* rhombohedral germanium monotelluride: r2SCAN with independent particles and optB86b-vdW's gap, where absorption reaches 1 per μm (remark: by direct transitions alone, 0.21 eV above the indirect gap) absorption onset (α = 1 μm⁻¹) 0.74 eV
* Ba3B2S6 (R-3c): r2SCAN+rVV10 with independent particles and HSE06's gap, where absorption reaches 1 per μm (remark: by direct transitions alone, 0.18 eV above the indirect gap) absorption onset (α = 1 μm⁻¹) 4.14 eV
* tetragonal niobyl phosphate: r2SCAN+rVV10 with independent particles and HSE06's gap, where absorption reaches 1 per μm (remark: by direct transitions alone, 0.19 eV above the indirect gap) absorption onset (α = 1 μm⁻¹) 5.22 eV
* F6Hg3Sn (P-1): r2SCAN+rVV10 with independent particles and HSE06's gap, where absorption reaches 1 per μm (remark: by direct transitions alone, 0.42 eV above the indirect gap) absorption onset (α = 1 μm⁻¹) 2.84 eV
* CsGaO2 (I-42d), gap: HSE06, wavelength: 589, thickness: 500: r2SCAN with independent particles and HSE06's gap, where absorption reaches 1 per μm absorption onset (α = 1 μm⁻¹) 5.10 eV
* KMoO6Sb (Ima2): r2SCAN with independent particles and HSE06's gap, where absorption reaches 1 per μm (remark: by direct transitions alone, 0.06 eV above the indirect gap) absorption onset (α = 1 μm⁻¹) 3.98 eV
* Na4CaP2 (R-3m): r2SCAN+rVV10 with independent particles and r2SCAN+rVV10's gap, where absorption reaches 1 per μm (remark: by direct transitions alone, 0.13 eV above the indirect gap) absorption onset (α = 1 μm⁻¹) 1.62 eV
* CuGaK2P2 (Pnma): r2SCAN+rVV10 with independent particles and HSE06's gap, where absorption reaches 1 per μm (remark: 0.61 eV above the gap) absorption onset (α = 1 μm⁻¹) 1.36 eV
* BClSe (Amm2): r2SCAN+rVV10 with independent particles and HSE06's gap, where absorption reaches 1 per μm absorption onset (α = 1 μm⁻¹) 2.74 eV
* GaSe (gallium(II) selenide) (C2/m): r2SCAN+rVV10 with independent particles and HSE06's gap, where absorption reaches 1 per μm absorption onset (α = 1 μm⁻¹) 2.34 eV
* Te2Cl (Cmcm): an independent-particle absorption spectrum (r2SCAN+D4, shifted to HSE06's gap) (remark: by direct transitions alone, 0.11 eV above the indirect gap) absorption onset (α = 1 μm⁻¹) 0.55 eV
* rhombohedral K2O3Sn2 (R-3m), gap: HSE06, wavelength: 589, thickness: 500: r2SCAN+rVV10 with independent particles and HSE06's gap, where absorption reaches 1 per μm absorption onset (α = 1 μm⁻¹) 1.66 eV